Simulation summary

Formula; Space group; Method; Result; measured
Be2SiO4; R-3; r²SCAN, of the electrons alone, at long wavelengths; "RI 1.656; refractive index anisotropy (Δn) 0.014"; refractive index = 1.654 (phenacite, at 589 nm, single listed index), size of the birefringence = 0.016 (phenakite, single crystal, at 589 nm)
LiBaP; P6₃/mmc; DFT (r2SCAN); bulk modulus B 42 GPa; -
KSc2F7; Cmmm; hybrid DFT (HSE06); "bulk modulus calculated with the HSE06 hybrid functional 79 GPa; modulus of rigidity from HSE06 36 GPa; elastic modulus E at the HSE06 level 94 GPa"; -
(211)-oriented Y₃Rh₄Ge₁₃ surface; Pm3̄n; DFT (r2SCAN); surface energy 1.0 J/m²; -